Task: estimate the r2SCAN meta-GGA result for MgAl4O7 (C2/c).
Answer: atomic volume 11.3 Å³/atom

Task: estimate the r2SCAN meta-GGA result for Zr4FeZn3 (P4/mmm, No. 123).
Answer: atomic volume 17.9 Å³/atom

Task: estimate the r²SCAN+rVV10 result for NaDyIn2Cl6 (R3, No. 146).
Answer: atomic volume 28.4 Å³/atom

Q: What does r2SCAN meta-GGA give for Na2IrF6 (P42/mnm, No. 136)?
A: The atomic volume is 13.9 Å³/atom.